Computed values

hydroxylated monoclinic HfO2(-111), with 2.3 terminal OH and 2.3 bridging OH per nm², recoil ejection of H from the surface, kick along the outward normal to the H atom, which has 1 H-O bond to the surface and is outermost, 1.31 nm² cell at 0 K by r2SCAN -> length of its H-O bond to the surface (before the kick) 0.96 Å, Bader charge of the kicked H (before the kick) 0.62 e, mean Bader charge of the O bonded to it (before the kick) -1.29 e